{"compound": "YAlN2", "space_group": "#156", "system": "uniaxial strain ε = +3% along [1-100]", "method": "DFT (r2SCAN)", "energy relative to the unstrained cell [meV/atom]": 5.017, "uniaxial stress, positive in tension [GPa]": 3.762}
{"compound": "CdSn2I6", "space_group": "#12", "system": "uniaxial strain ε = +1% along [100]", "method": "r2SCAN+rVV10", "energy relative to the unstrained cell [meV/atom]": 0.145, "uniaxial stress, positive in tension [GPa]": 0.126}
{"compound": "Pb3Sn3Se2Te4", "space_group": "#12", "system": "ε_biax = +3% in the (010) plane, all other strains zero", "method": "DFT (r2SCAN)", "energy relative to the unstrained cell [meV/atom]": 13.33, "mean in-plane stress, positive in tension [GPa]": 2.004}
{"compound": "B1 calcium monoselenide", "system": "uniaxial strain ε = +1% along [111]", "method": "DFT (r2SCAN)", "energy relative to the unstrained cell [meV/atom]": 0.573, "uniaxial stress, positive in tension [GPa]": 0.753}
{"compound": "MgCd2Zn2O5", "space_group": "#160", "system": "ε_biax = -1% in the (10-10) plane", "method": "SevenNet-0+D3(BJ) (machine-learned potential)", "energy relative to the unstrained cell [meV/atom]": 1.263, "mean in-plane stress, positive in tension [GPa]": -1.451}
{"compound": "Sn4SSeTe2", "space_group": "R3m", "system": "+1.2% biaxial strain in the (11-20) plane", "method": "DFT (PBEsol)", "energy relative to the unstrained cell [meV/atom]": 2.281, "mean in-plane stress, positive in tension [GPa]": 1.093}
{"compound": "Ba2Lu2O5", "space_group": "#123", "system": "ε_biax = +3% in the (001) plane", "method": "r2SCAN+D4", "energy relative to the unstrained cell [meV/atom]": 22.97, "mean in-plane stress, positive in tension [GPa]": 7.008}
{"compound": "wolframite-type ScNbO4", "space_group": "P2/c", "system": "-1% uniaxial strain along [001]", "method": "DFT (r2SCAN)", "energy relative to the unstrained cell [meV/atom]": 0.788, "uniaxial stress, positive in tension [GPa]": -2.168}
{"compound": "L10 NiFe", "space_group": "#123", "system": "uniaxial strain ε = -3% along [100]", "method": "hybrid DFT (HSE06)", "remark": "doubtful", "energy relative to the unstrained cell [meV/atom]": 10.08}
{"compound": "BaWF6", "space_group": "Fm-3m", "system": "+2% uniaxial strain along [001], other dimensions held", "method": "DFT (r2SCAN)", "energy relative to the unstrained cell [meV/atom]": 3.032, "uniaxial stress, positive in tension [GPa]": 1.856}
{"compound": "MgHg3ZnTe5", "space_group": "#160", "system": "uniaxial strain ε = +1.2% along [11-20]", "method": "MACE-MPA-0 (machine-learned potential)", "energy relative to the unstrained cell [meV/atom]": 0.610, "uniaxial stress, positive in tension [GPa]": 0.463}
{"compound": "Mg2Al2S3Te2", "space_group": "#164", "system": "ε_biax = -2.4% in the (0001) plane, all other strains zero", "method": "r2SCAN+D3(BJ)", "energy relative to the unstrained cell [meV/atom]": 11.31, "mean in-plane stress, positive in tension [GPa]": -3.333}